Computed values

orthorhombic Na2TiGeO5 in Ima2, orthorhombic | r2SCAN | mass density 3.91 g/cm^3 | signed distance to the hull of all other phases (positive above) 32 meV per atom | cohesive energy Ec 5.18 eV per atom [experiment: Na2TiGeO5 (P4/nmm): density = 3.56 g/cm³ (single crystal, X-ray density, X-ray diffraction)]